First-principles data

## CaRhPtGa2 (100) surface [P4/nmm], film thickness 6.4 Å
HSE06 hybrid DFT results
remark: doubtful: it includes the strain energy of another functional's geometry
surface energy: 1.2 J/m²

## AgInGeO4 (100) surface [I-4], film thickness 13.5 Å
SevenNet-l3i5 (machine-learned potential) results
surface energy: 0.7 J/m²

## Sr3AsSb (100) surface [Pmmn], film thickness 9.5 Å
mBEEF results
remark: doubtful: it includes the strain energy of another functional's geometry
surface energy: 0.8 J/m²

## CsO2Cl (100) surface [Cmcm], film thickness 6.5 Å
PBEsol+D3 results
remark: doubtful: it includes the strain energy of another functional's geometry
surface energy: 0.4 J/m²

## PtCu2Al (100) surface [I-4m2], film thickness 5.6 Å
r2SCAN meta-GGA results
surface energy: 1.8 J/m²

## lanthana (0001) surface [R-3c], film thickness 7.7 Å
PBEsol+D3(BJ) results
remark: doubtful: it includes the strain energy of another functional's geometry
surface energy: 1.5 J/m²

## Mg2YAs2 (11-20) surface [P-3m1], film thickness 10.7 Å
HSEsol results
remark: doubtful: it includes the strain energy of another functional's geometry
surface energy: 1.0 J/m²

## Ca2PdAl3 (10-10) surface [P6_3/mmc], film thickness 4.8 Å
HSE06 hybrid DFT results
remark: doubtful: it includes the strain energy of another functional's geometry
surface energy: 0.9 J/m²

## Hf4NbC2N3 (010) surface [Cm], film thickness 6.8 Å
r2SCAN meta-GGA results
surface energy: 1.7 J/m²

## CsNaMgO2 (001) surface [C2/c], film thickness 9.7 Å
r2SCAN meta-GGA results
surface energy: 0.7 J/m²

## NbPt2 (100) surface [Immm], film thickness 5.6 Å
HSE06 hybrid DFT results
remark: doubtful: it includes the strain energy of another functional's geometry
surface energy: 2.5 J/m²

## Cr2ZrS4 (001) surface [C2/m], film thickness 5.4 Å
DFT (PBEsol) results
surface energy: 0.4 J/m²

## Zr2TaGe2 (101) surface [P4/mbm], film thickness 9.9 Å
HSE06 hybrid DFT results
remark: doubtful: it includes the strain energy of another functional's geometry
surface energy: 2.4 J/m²

## indium(III) phosphide (100) surface [P4_2/mnm], film thickness 14.3 Å
DFT-LDA results
remark: doubtful: it includes the strain energy of another functional's geometry
surface energy: 0.5 J/m²
observed: InP (F-43m): surface energy = 0.86 J/m² ((110) face, fracture surface energy)

## MoCo2Al [Fm-3m], (110) surface, 10.3 Å film
PET-OMat-S (machine-learned potential) results
surface energy: 1.9 J/m²

## AuAg [Pmma], (001) surface, 10.0 Å film
DFT (PBEsol) results
surface energy: 1.0 J/m²

## SrPbSe2 (11-20) surface [R-3m], film thickness 8.7 Å
SevenNet-0 (machine-learned potential) results
surface energy: 0.4 J/m²

## TiVO4 (100) surface [Pmma], film thickness 7.6 Å
r²SCAN+D3(BJ)-ATM results
surface energy: 0.8 J/m²

## Yb5Si3 (10-11) surface [P6_3/mcm], film thickness 11.9 Å
HSE06 hybrid DFT results
remark: doubtful: it includes the strain energy of another functional's geometry
surface energy: 0.6 J/m²

## LaNiO6I (11-20) surface [P312], film thickness 5.2 Å
SOGGA results
remark: doubtful: it includes the strain energy of another functional's geometry
surface energy: 0.8 J/m²

## BaSr4Ca8 (110) surface [C2/m], film thickness 5.2 Å
optB88-vdW results
remark: doubtful: it includes the strain energy of another functional's geometry
surface energy: 0.5 J/m²

## neptunium antimonide (001) surface [Fm-3m], film thickness 9.2 Å
DFT (PBEsol) results
surface energy: 0.8 J/m²

## Co2ZnSn4 [R-3m], (10-11) surface, 7.2 Å film
MACE-MPA-0 (machine-learned potential) results
surface energy: 0.8 J/m²

## Hf2AlC MAX phase [P63/mmc], (11-20) surface, 4.9 Å film
r2SCAN meta-GGA results
surface energy: 2.5 J/m²